Simulation summary

Task: estimate the r2SCAN meta-GGA result for SrLa5Al3 in P6_3/mcm.
Answer: Sr 4d contribution to N(EF) in states per eV per Sr atom 0.21, La 5d contribution to N(EF) in states per eV per La atom 1.21, La 4f contribution to N(EF) in states per eV per La atom 0.12 and Al 3p contribution to N(EF) in states per eV per Al atom 0.36

Task: estimate the r²SCAN+rVV10 result for KPbBeBr5 in C2/c.
Answer: mean Bader basin volume V_Bader of K 23.5 Å3, mean Bader basin volume V_Bader of Pb 25.4 Å3, mean Bader basin volume V_Bader of Be 2.2 Å3 and mean Bader basin volume V_Bader of Br 41.7 Å3

Task: estimate the r2SCAN meta-GGA result for BaYPd2Ga2 in P-3m1.
Answer: Ga 4s electron count per atom (filled states) 1.4, band center ε_4s − EF of occupied Ga states -6.27 eV, Ga 4p electron count per atom (filled states) 2.4 and band center ε_4p − EF of occupied Ga states -2.14 eV

Q: What does r2SCAN meta-GGA give for Sc4SiC2Bi in P-6m2?
A: The bulk modulus B0 is 103 GPa.

Task: estimate the r2SCAN meta-GGA result for the 197Au Mössbauer effect in Ba2LaAuO6 in Fm-3m.
Answer: quadrupole splitting ΔEQ of Au 0.00 mm/s

Q: What does r2SCAN meta-GGA give for MgRuGa5 in P4/mmm?
A: The CIELAB lightness is 83, the redness (a*) is -4, the CIELAB b* (+ yellow, − blue) is 10 and the CIE 1976 a,b chroma is 11.

Q: What does r2SCAN meta-GGA give for CaPdP in Pmc2_1?
A: The elastic stiffness constant C44 is 65.7 GPa, the elastic stiffness constant C55 is 34.1 GPa and the elastic stiffness constant C66 is 23.2 GPa.

Q: What does r2SCAN meta-GGA give for La2Pt4AgAl3 in P-4m2?
A: The dip position in the reflection spectrum is 470 nm and the minimum reflectance of the dip is 40 %.

Task: estimate the r2SCAN meta-GGA result for Nb6PtAg in Pm-3.
Answer: mean atomic volume 17.5 Å^3/atom

Task: estimate the r2SCAN meta-GGA result for LaPt2Al4 in Pnma.
Answer: elastic shear modulus 50.8 GPa, elastic modulus 133 GPa, transverse contraction ratio 0.31, D_calc 8.06 g/cm3, bulk modulus 115 GPa and elastic anisotropy index Aᵁ 0.10

Q: What does r²SCAN+rVV10 give for C6H6Br2 in P3_221?
A: The principal component of the electric field gradient at the bromine site is 99.5 ×10²¹ V/m², the electric field gradient asymmetry η at the bromine nucleus is 0.01, the magnitude of e²qQ/h at the Br site is 742 MHz and the highest ν_NQR(Br) is 371 MHz.

Q: What does r2SCAN meta-GGA give for TaW4Mo in P-3m1?
A: The computed band gap including spin-orbit coupling is 0.00 eV.